First-principles data

## amorphous HfO2 surface at a coverage of 6.7 F atoms per nm², surface Hf atom (bonded to 5 O and F, and to N of the adsorbate; 3.3 Å below the adsorbate-free surface's top heavy atom) beside intact adsorbed SiMe3(NMe2), coverage 0.84 per nm²
PBEsol ΔSCF on r2SCAN+rVV10 geometries results
remark: its lab check passed, but had no case like this; one small patch, and a learned potential made the glass; the surface is metastable, as it has a lower form; its calibration, in a metal, may not carry over; less sure for a transition metal in a compound
Hf 4f7/2 core-electron binding energy (CEBE) from the adsorbate-free substrate's vacuum level on a scale anchored to one measured line: 22.14 eV

## low-cristobalite SiO2 (101) facet terminated by single silanols at 4.9/nm², Hf atom (in C10H10ClHf; bonded to Cl and 10 C, and to O of the surface) of the adsorbed product of the step O-H* + HfCp2Cl2 → O-Hf(C5H5)2Cl* + HCl, coverage 0.61 per nm²
r2SCAN ΔSCF on r2SCAN+rVV10 geometries results
remark: its lab check passed, but had no case like this; its calibration, in a metal, may not carry over; the product may have lower forms; less sure for a transition metal in a compound
Hf 4f7/2 core-electron binding energy (CEBE) from the adsorbate-free substrate's vacuum level on a scale anchored to one measured line: 22.35 eV

## Si(100)-(2×1), with one OH and one H on each dimer, and every OH on the same side of the row, Hf atom (in C9H24HfN3; bonded to 3 N, and to O of the surface) of the adsorbed product of the step O-H* + Hf(NEtMe)4 → O-Hf(NEtMe)3* + HNEtMe, coverage 0.85 per nm²
HSE06 ΔSCF on r2SCAN+rVV10 geometries results
remark: its lab check passed, but had no case like this; its calibration, in a metal, may not carry over; the product may have lower forms; less sure, as electrons probably drifted into a level that the hole pulls down; less sure for a transition metal in a compound
Hf 4f7/2 core-electron binding energy (CEBE) from the adsorbate-free substrate's vacuum level on a scale anchored to one measured line: 20.06 eV